Calculated properties

Within harmonic transition-state theory on rev-vdW-DF2, SiH2I2* → SiHI2* + H* on tetragonal WSi2(112), Si-terminated, 4.0 N(CH3)2 nm⁻² precoverage (1.24 nm² of surface per periodic cell) (remark: this method missed its lab check on clean surfaces' barriers; the barrier may be too low, as DFT didn't follow the whole path) is found to have a log10 of the forward rate constant in s⁻¹ (200 °C) of 6.0, a log10 of the forward rate constant in s⁻¹ (300 °C) of 7.2, a log10 of the forward rate constant in s⁻¹ (400 °C) of 8.1, a log10 of the backward rate constant in s⁻¹ (300 °C, per site at unit coverages) of 4.4 and a log10 of the reaction probability per collision from the gas (300 °C, if the layer doesn't block it) of -6.6.
the reaction Ti(N(CH3)2)3(Cp)* → Ti(N(CH3)2)2(Cp)* + N(CH3)2* on Si-terminated C54-TiSi2(111) precovered with 2.8 (Cp) per nm² (1.82 nm² of surface per periodic cell) was studied in harmonic transition-state theory on r²SCAN+rVV10//rev-vdW-DF2 (remark: the same calculation in rev-vdW-DF2 missed its lab check on clean surfaces' barriers; may be too fast, as any rise to the separated fragments isn't counted), where its log10 of the forward rate constant in s⁻¹ (200 °C) equals -3.1, its log10 of the forward rate constant in s⁻¹ (300 °C) equals -0.6, its log10 of the forward rate constant in s⁻¹ (400 °C) equals 1.2 and its log10 of the reaction probability per collision from the gas (300 °C, if the layer doesn't block it) equals -12.4.
the reaction Al(C2H5)3* → Al(C2H5)2* + C2H5* on Al-terminated θ-CuAl2(001) precovered with 2.2 Me-amd per nm² (1.83 nm² cell, Me-amd: N,N'-dimethylacetamidinate) was studied in harmonic transition-state theory on r²SCAN+rVV10//rev-vdW-DF2 (remark: the same calculation in rev-vdW-DF2 missed its lab check on clean surfaces' barriers; the surface itself rearranges; the layer has a lower arrangement that the search missed; the barrier may be too high, as the path starts above the reactants' lowest state; the saddle has no imaginary mode on a rigid slab; the layer rearranges into a higher form than its reference, and a lower one may exist; may be too fast, as any rise to the separated fragments isn't counted), where its log10 of the forward rate constant in s⁻¹ (200 °C) equals 7.0, its log10 of the forward rate constant in s⁻¹ (300 °C) equals 7.6 and its log10 of the forward rate constant in s⁻¹ (400 °C) equals 8.1.
Within harmonic transition-state theory on optB88-vdW//rev-vdW-DF2, Al(CH3)2* dissociation to Al(CH3)* and CH3* on Al–Co-terminated CoAl(110) with an adlayer of 14.3 Al atoms nm⁻² (0.91 nm² of surface per periodic cell) (remark: the same calculation in rev-vdW-DF2 missed its lab check on clean surfaces' barriers; an adsorbed state may be short-lived; no saddle, as the path falls straight to the products) is found to have a log10 of the forward rate constant in s⁻¹ (200 °C) of 12.0, a log10 of the forward rate constant in s⁻¹ (300 °C) of 12.0 and a log10 of the forward rate constant in s⁻¹ (400 °C) of 12.0.
the reaction BH3* + F* → BH2* + HF* on Ru(0001) precovered with 11.8 F per nm² (1.02 nm² cell) was studied in harmonic transition-state theory on r²SCAN+rVV10//rev-vdW-DF2 (remark: the same calculation in rev-vdW-DF2 missed its lab check on clean surfaces' barriers; only an estimate, as no saddle converged), where its log10 of the forward rate constant in s⁻¹ (200 °C, per site at unit coverages) equals 2.3, its log10 of the forward rate constant in s⁻¹ (300 °C, per site at unit coverages) equals 4.2 and its log10 of the forward rate constant in s⁻¹ (400 °C, per site at unit coverages) equals 5.6.
the bond-breaking step that turns adsorbed CH3C(CH)NCCHN into adsorbed CH2C(CH)NCCHN plus hydrogen adatom on Co/Si-terminated CoSi2(110) was studied in harmonic transition-state theory on optB88-vdW//rev-vdW-DF2 (remark: the same calculation in rev-vdW-DF2 missed its lab check on barriers), where its log10 of the forward rate constant in s⁻¹ (200 °C) equals 2.7, its log10 of the forward rate constant in s⁻¹ (300 °C) equals 4.3, its log10 of the forward rate constant in s⁻¹ (400 °C) equals 5.4 and its log10 of the backward rate constant in s⁻¹ (300 °C, per site at unit coverages) equals 9.1.
Within harmonic transition-state theory on RPBE//rev-vdW-DF2, the reaction SiH2I2* → SiHI2* + H* on Si-terminated Mo3Si(110) precovered with 3.7 PF3 per nm² (1.35 nm² of surface per periodic cell) (remark: the layer rearranges into a higher form than its reference, and a lower one may exist; the saddle is mainly another motion than the bond's breaking; the reactant is unbound in this method, so this means little) is found to have a log10 of the forward rate constant in s⁻¹ (200 °C) of 12.4, a log10 of the forward rate constant in s⁻¹ (300 °C) of 12.4 and a log10 of the forward rate constant in s⁻¹ (400 °C) of 12.4.
the reaction HfCp2(NH)Cl* → HfCp2NCl* + H* on Hf/N-terminated HfN(100) was studied in harmonic transition-state theory on RPBE//rev-vdW-DF2 (remark: the barrier may be too low, as DFT didn't follow the whole path; the barrier may be far too high, as the path may not begin at the reactant's lowest pose), where its log10 of the forward rate constant in s⁻¹ (200 °C) equals 1.8, its log10 of the forward rate constant in s⁻¹ (300 °C) equals 3.8, its log10 of the forward rate constant in s⁻¹ (400 °C) equals 5.1 and its log10 of the backward rate constant in s⁻¹ (300 °C, per site at unit coverages) equals -4.6.
the elementary step AlH(CH3)Cl* → AlHCl* + CH3* over Al/Cu-terminated η2-CuAl(001) with lattice axes ordered b < c < a was studied in harmonic transition-state theory on rev-vdW-DF2 (remark: this method missed its lab check on barriers), where its log10 of the forward rate constant in s⁻¹ (200 °C) equals 5.0, its log10 of the forward rate constant in s⁻¹ (300 °C) equals 6.3, its log10 of the forward rate constant in s⁻¹ (400 °C) equals 7.3, its log10 of the backward rate constant in s⁻¹ (300 °C, per site at unit coverages) equals 7.2 and its log10 of the reaction probability per collision from the gas (300 °C) equals 0.0.
the reaction Ru(tmm)(CO)* → Ru(tmm)* + CO* on Al/Ru-terminated RuAl(110) (tmm: trimethylenemethane) was studied in harmonic transition-state theory on r²SCAN+rVV10//rev-vdW-DF2 (remark: the same calculation in rev-vdW-DF2 missed its lab check on barriers; the slab's lower magnetic state isn't used), where its log10 of the forward rate constant in s⁻¹ (200 °C) equals 10.4, its log10 of the forward rate constant in s⁻¹ (300 °C) equals 10.8, its log10 of the forward rate constant in s⁻¹ (400 °C) equals 11.0 and its log10 of the backward rate constant in s⁻¹ (300 °C, per site at unit coverages) equals 8.6.
the reaction Mo((CH3)3CN)2Cl2* → Mo((CH3)3CN)2Cl* + Cl* on Mo(110) precovered with 2.3 (CH3)3CN per nm² (1.75 nm² of surface per periodic cell) was studied in harmonic transition-state theory on r²SCAN+rVV10//rev-vdW-DF2 (remark: the same calculation in rev-vdW-DF2 missed its lab check on clean surfaces' barriers; it may split as it lands; the saddle has no imaginary mode on a rigid slab; may be too fast, as any rise to the separated fragments isn't counted), where its log10 of the forward rate constant in s⁻¹ (200 °C) equals 10.4, its log10 of the forward rate constant in s⁻¹ (300 °C) equals 10.9 and its log10 of the forward rate constant in s⁻¹ (400 °C) equals 11.2.
the reaction PFO* → PO* + F* on Rh(100) was studied in harmonic transition-state theory on optB88-vdW//rev-vdW-DF2 (remark: the same calculation in rev-vdW-DF2 missed its lab check on barriers), where its log10 of the forward rate constant in s⁻¹ (200 °C) equals 3.2, its log10 of the forward rate constant in s⁻¹ (300 °C) equals 5.0, its log10 of the forward rate constant in s⁻¹ (400 °C) equals 6.3 and its log10 of the backward rate constant in s⁻¹ (300 °C, per site at unit coverages) equals 4.6.
H* elimination from adsorbed Ni(iPr-amd)2 to give Ni(CH3CH(CH2)NC(CH3)NCH(CH3)CH3)(iPr-amd)* on Al/Ni-terminated NiAl(110) precovered with 1.8 CH3CH(CH2)CH3/nm² (1.64 nm² cell, iPr-amd: N,N'-diisopropylacetamidinate) was studied in harmonic transition-state theory on RPBE//rev-vdW-DF2 (remark: may be too fast, as any rise to the separated fragments isn't counted; the reactant is unbound in this method, so this means little), where its log10 of the forward rate constant in s⁻¹ (200 °C) equals 1.7, its log10 of the forward rate constant in s⁻¹ (300 °C) equals 3.7 and its log10 of the forward rate constant in s⁻¹ (400 °C) equals 5.1.
Within harmonic transition-state theory on r²SCAN+rVV10//rev-vdW-DF2, SiFN(CH3)2* → SiN(CH3)2* + F* on Si-terminated HfSi(210) (b < c < a) (remark: the same calculation in rev-vdW-DF2 missed its lab check on barriers) is found to have a log10 of the forward rate constant in s⁻¹ (200 °C) of 5.4, a log10 of the forward rate constant in s⁻¹ (300 °C) of 6.7, a log10 of the forward rate constant in s⁻¹ (400 °C) of 7.7 and a log10 of the backward rate constant in s⁻¹ (300 °C, per site at unit coverages) of 6.1.
MoO2Br2* + H* → MoO2Br* + HBr* on Mo/Si-terminated tetragonal MoSi2(110) was studied in harmonic transition-state theory on optB88-vdW//rev-vdW-DF2 (remark: the same calculation in rev-vdW-DF2 missed its lab check on barriers; the saddle is mainly another motion than the bond's breaking), where its log10 of the forward rate constant in s⁻¹ (200 °C, per site at unit coverages) equals -2.2, its log10 of the forward rate constant in s⁻¹ (300 °C, per site at unit coverages) equals 0.7, its log10 of the forward rate constant in s⁻¹ (400 °C, per site at unit coverages) equals 2.8 and its log10 of the backward rate constant in s⁻¹ (300 °C, per site at unit coverages) equals 11.7.
the surface reaction CHCHN(a) → HCN(a) + CH(a) on NiSi(010) terminated by both Ni and Si atoms (cell with b < a < c) was studied in harmonic transition-state theory on r²SCAN+rVV10//rev-vdW-DF2 (remark: the same calculation in rev-vdW-DF2 missed its lab check on barriers; the barrier may be too low, as DFT didn't follow the whole path), where its log10 of the forward rate constant in s⁻¹ (200 °C) equals -0.4, its log10 of the forward rate constant in s⁻¹ (300 °C) equals 2.0, its log10 of the forward rate constant in s⁻¹ (400 °C) equals 3.7 and its log10 of the backward rate constant in s⁻¹ (300 °C, per site at unit coverages) equals 1.8.
CCCHCO(ads) → CCHCC(ads) + O(ads) on the Ir(100) surface was studied in harmonic transition-state theory on optB88-vdW//rev-vdW-DF2 (remark: the same calculation in rev-vdW-DF2 missed its lab check on barriers), where its log10 of the forward rate constant in s⁻¹ (200 °C) equals -0.4, its log10 of the forward rate constant in s⁻¹ (300 °C) equals 1.8, its log10 of the forward rate constant in s⁻¹ (400 °C) equals 3.3 and its log10 of the backward rate constant in s⁻¹ (300 °C, per site at unit coverages) equals 4.5.
Within harmonic transition-state theory on optB88-vdW//rev-vdW-DF2, the reaction Ti(N(CH3)2)2Cl2* → Ti(CH3NCH2)(N(CH3)2)Cl2* + H* on Al-terminated Al3Ti(110) precovered with 2.9 CH3CH(CH2)CH3 per nm² (1.4 nm² cell) (remark: the same calculation in rev-vdW-DF2 missed its lab check on clean surfaces' barriers; the layer rearranges into a higher form than its reference, and a lower one may exist; the search may have missed a lower arrangement of the layer; may be too fast, as any rise to the separated fragments isn't counted) is found to have a log10 of the forward rate constant in s⁻¹ (200 °C) of -2.1, a log10 of the forward rate constant in s⁻¹ (300 °C) of 0.6, a log10 of the forward rate constant in s⁻¹ (400 °C) of 2.5 and a log10 of the reaction probability per collision from the gas (300 °C, if the layer doesn't block it) of -12.1.
the reaction Mo(N(CH3)2)2N* → Mo(N(CH3)2)2* + N* on Mo/N-terminated β-Mo2N(001) was studied in harmonic transition-state theory on RPBE//rev-vdW-DF2, where its log10 of the forward rate constant in s⁻¹ (200 °C) equals -2.3, its log10 of the forward rate constant in s⁻¹ (300 °C) equals 0.5, its log10 of the forward rate constant in s⁻¹ (400 °C) equals 2.4 and its log10 of the backward rate constant in s⁻¹ (300 °C, per site at unit coverages) equals 2.8.
the reaction NbF5* → NbF4* + F* on Si-terminated NbSi2(10-12) precovered with 6.5 CH3 per nm² (1.53 nm² cell) was studied in harmonic transition-state theory on optB88-vdW//rev-vdW-DF2 (remark: the same calculation in rev-vdW-DF2 missed its lab check on clean surfaces' barriers; the surface itself rearranges; an adsorbed state may be short-lived; the layer rearranges into a higher form than its reference, and a lower one may exist; may include a further rebuilding of the surface; only an estimate, as no saddle converged; may be too fast, as any rise to the separated fragments isn't counted), where its log10 of the forward rate constant in s⁻¹ (200 °C) equals -0.7, its log10 of the forward rate constant in s⁻¹ (300 °C) equals 1.1 and its log10 of the forward rate constant in s⁻¹ (400 °C) equals 2.3.
the conversion of Ta(CH3O)5(NH)* to Ta(CH3OH)(CH3O)4N* on N-terminated ε-TaN(10-11) was studied in harmonic transition-state theory on rev-vdW-DF2 (remark: this method missed its lab check on barriers), where its log10 of the forward rate constant in s⁻¹ (200 °C) equals 2.1, its log10 of the forward rate constant in s⁻¹ (300 °C) equals 4.0, its log10 of the forward rate constant in s⁻¹ (400 °C) equals 5.4 and its log10 of the backward rate constant in s⁻¹ (300 °C) equals 10.2.
the dissociation of CoH(PF3)4* into CoH(PF3)3* and PF3* on the Co/Si-terminated CoSi(100) surface precovered with 15.4 Si atoms per nm² (1.56 nm² of surface per periodic cell) was studied in harmonic transition-state theory on RPBE//rev-vdW-DF2 (remark: the layer is metastable; a lower path, on which other bonds change too, may exist; the reactant is unbound in this method, so this means little), where its log10 of the forward rate constant in s⁻¹ (200 °C) equals -3.4, its log10 of the forward rate constant in s⁻¹ (300 °C) equals -0.4 and its log10 of the forward rate constant in s⁻¹ (400 °C) equals 1.7.
the dissociation of AlH(CH3)2* into AlH(CH3)* and CH3* on the Al/Sc-terminated Al3Sc(111) surface precovered with 10.3 Sc atoms per nm² (1.16 nm² of surface per periodic cell) was studied in harmonic transition-state theory on r²SCAN+rVV10//rev-vdW-DF2 (remark: the same calculation in rev-vdW-DF2 missed its lab check on clean surfaces' barriers; the program warned about an electronic state; it may split as it lands; further bonds break past the saddle), where its log10 of the forward rate constant in s⁻¹ (200 °C) equals 10.7, its log10 of the forward rate constant in s⁻¹ (300 °C) equals 11.2 and its log10 of the forward rate constant in s⁻¹ (400 °C) equals 11.5.
the reaction SiH2I* → SiHI* + H* on Si/Ti-terminated Ti5Si3(0001) was studied in harmonic transition-state theory on RPBE//rev-vdW-DF2 (remark: the program warned about an electronic state), where its log10 of the forward rate constant in s⁻¹ (200 °C) equals 8.1, its log10 of the forward rate constant in s⁻¹ (300 °C) equals 9.0, its log10 of the forward rate constant in s⁻¹ (400 °C) equals 9.6 and its log10 of the backward rate constant in s⁻¹ (300 °C, per site at unit coverages) equals 2.1.
Within harmonic transition-state theory on optB88-vdW//rev-vdW-DF2, the reaction Rh(CO)* → Rh* + CO* on Si-terminated MnP-type RhSi(011) (axes b < a < c) precovered with 15.2 Si per nm² (1.58 nm² of surface per periodic cell) (remark: the same calculation in rev-vdW-DF2 missed its lab check on clean surfaces' barriers; the surface itself rearranges) is found to have a log10 of the forward rate constant in s⁻¹ (200 °C) of 1.5, a log10 of the forward rate constant in s⁻¹ (300 °C) of 3.3 and a log10 of the forward rate constant in s⁻¹ (400 °C) of 4.6.
the surface reaction SiH2I(ads) → SiH2(ads) + I(ads) on ScSi(010) with mixed Sc/Si termination (c < a < b) was studied in harmonic transition-state theory on RPBE//rev-vdW-DF2 (remark: a bond is so stretched that an adsorbate may be little more than its pieces), where its log10 of the forward rate constant in s⁻¹ (200 °C) equals 11.7, its log10 of the forward rate constant in s⁻¹ (300 °C) equals 12.0 and its log10 of the forward rate constant in s⁻¹ (400 °C) equals 12.1.
the reaction Al(Me-amd)(C2H5)* → Al(Me-amd)* + C2H5* on Al-terminated Ni2Al3(10-11) (Me-amd: N,N'-dimethylacetamidinate) was studied in harmonic transition-state theory on r²SCAN+rVV10//rev-vdW-DF2 (remark: the same calculation in rev-vdW-DF2 missed its lab check on barriers; the barrier may be far too high, as the top wasn't joined to the reactant; no saddle, as the path falls straight to the products), where its log10 of the forward rate constant in s⁻¹ (200 °C) equals -0.7, its log10 of the forward rate constant in s⁻¹ (300 °C) equals 2.1, its log10 of the forward rate constant in s⁻¹ (400 °C) equals 4.0 and its log10 of the backward rate constant in s⁻¹ (300 °C, per site at unit coverages) equals 3.5.
Within harmonic transition-state theory on r²SCAN+rVV10//rev-vdW-DF2, AlBrI3(ads) → AlI3(ads) + Br(ads) on Al-terminated D023-ZrAl3(110) (remark: the same calculation in rev-vdW-DF2 missed its lab check on barriers; only an estimate, as no saddle converged; further bonds break past the saddle) is found to have a log10 of the forward rate constant in s⁻¹ (200 °C) of 5.6, a log10 of the forward rate constant in s⁻¹ (300 °C) of 6.8, a log10 of the forward rate constant in s⁻¹ (400 °C) of 7.6 and a log10 of the backward rate constant in s⁻¹ (300 °C, per site at unit coverages) of -3.9.
Within harmonic transition-state theory on r²SCAN+rVV10//rev-vdW-DF2, the reaction Ti(N(CH3)2)2Cl2* → Ti(N(CH3)2)Cl2* + N(CH3)2* on Al-terminated γ-TiAl(110) precovered with 17.5 Al per nm² (1.37 nm² cell) (remark: the same calculation in rev-vdW-DF2 missed its lab check on clean surfaces' barriers; the energy of spin polarization is rev-vdW-DF2's; the slab's lower magnetic state isn't used; may be too fast, as any rise to the separated fragments isn't counted) is found to have a log10 of the forward rate constant in s⁻¹ (200 °C) of 8.8, a log10 of the forward rate constant in s⁻¹ (300 °C) of 9.7, a log10 of the forward rate constant in s⁻¹ (400 °C) of 10.3 and a log10 of the reaction probability per collision from the gas (300 °C) of 0.0.
the reaction Pt(MeCp)(CH3)3* + O* → Pt(CH3)3* + cyclo[C(CH3)(O)CHCHCHCH]* on Pt(111) was studied in harmonic transition-state theory on r²SCAN+rVV10//rev-vdW-DF2 (remark: the same calculation in rev-vdW-DF2 missed its lab check on barriers; only an estimate, as no saddle converged), where its log10 of the forward rate constant in s⁻¹ (200 °C, per site at unit coverages) equals 4.8, its log10 of the forward rate constant in s⁻¹ (300 °C, per site at unit coverages) equals 6.2, its log10 of the forward rate constant in s⁻¹ (400 °C, per site at unit coverages) equals 7.2 and its log10 of the backward rate constant in s⁻¹ (300 °C, per site at unit coverages) equals -12.4.